Computed values

Compound	Symmetry	Case	Method	Remark	Substitution energy [eV]
Ag3PSe4	Pmn21	Ru substituting for P, 1 in 4	HSE06 hybrid DFT	doubtful: it includes the strain energy of another functional's geometry	1.09
LaIrSn	P31m	Zn substituting for Sn, 1 in 9	HSE06 hybrid DFT	-	1.07
Bi2Pd9Pt	P4/mmm, tetragonal	Zn at the Pd position (site 2 of 4), 1 in 18	r2SCAN meta-GGA	-	-0.32
Al2La3Mg	P4/mmm, tetragonal	Ga at the Al position, 1 in 8	r2SCAN meta-GGA	-	-0.45
ordered Ta2W2.5Mo0.5	P4/mmm, tetragonal	Ti at the Ta position (site 1 of 2), 1 in 16	r²SCAN+SOC	doubtful: it includes the strain energy of another functional's geometry	0.48
AlGaSe3TeZn	P1, triclinic	As at the Te position, 1 in 5	HSE06 hybrid DFT	-	1.21
AlMg4Pt5	P4/mmm, tetragonal	In at the Al position, 1 in 4	PET-OMat-S (machine-learned potential)	-	1.87
Sn2S3Te	P3m1	Br substituting for S (site 3 of 6), 1 in 18	r²SCAN+D3(BJ)+SOC	doubtful: it includes the strain energy of another functional's geometry	0.07
FeAl3Si2	Pbcn	Ga substituting for Al (10-fold site), 1 in 12	r2SCAN meta-GGA	-	0.29
C14 Be2W	-	Ta at the W position, 1 in 12	DFT (PBEsol)	-	0.27
Ni5V4	I4/mmm, tetragonal	Cu at the Ni position (next to 8 Ni and 4 V), 1 in 15	HSE06 hybrid DFT	-	0.29
4H-NbSe2	-	Hf at the Nb position (site 3 of 3), 1 in 12	PET-OMat-S (machine-learned potential)	doubtful: it includes the strain energy of another functional's geometry	-0.61
AsIn7Sb6	Cm, monoclinic	Pb at the In position (site 7 of 7), 1 in 21	PET-MAD-S 1.6 (machine-learned potential)	-	0.85
Ca2Pd3Zn	R-3m, rhombohedral	Sr at the Ca position, 1 in 8	vdW-DF3-opt1	doubtful: it includes the strain energy of another functional's geometry	0.30
PtTe	R-3m	P substituting for Te, 1 in 26	rVV10	-	0.21
OsSi2	Cmce	Rh substituting for Os (site 2 of 2), 1 in 8	r2SCAN meta-GGA	-	0.63
In4Al3PAs6	R3m	Hg substituting for In (site 1 of 4), 1 in 12	PET-OMat-S (machine-learned potential)	-	1.08
MnFeCo2Ni4	C2/m	Re substituting for Mn, 1 in 4	PET-OMat-S (machine-learned potential)	-	0.38
1T-TiSe2	P-3m1	Mg substituting for Ti, 1 in 9	rVV10	-	1.68
Ti3Ir4In	P4/mmm	Pb substituting for In, 1 in 4	r2SCAN meta-GGA	-	1.43
Au3CuIn2Sn3	P3m1, trigonal	Zn at the In position (4-fold site), 1 in 8	r²SCAN+SOC	doubtful: it includes the strain energy of another functional's geometry	0.13
gamma2-Al8Mn5	R3m, rhombohedral	Cr at the Al position (next to 9 Al and 3 Mn), 1 in 16	DFT (PBEsol)	-	-0.92
F6PdSn	P-31c, trigonal	Bi at the Pd position, 1 in 6	optB88-vdW	doubtful: it includes the strain energy of another functional's geometry	-3.95
FeCo8Ni	Pm	Ag substituting for Fe, 1 in 4	r2SCAN meta-GGA	-	1.32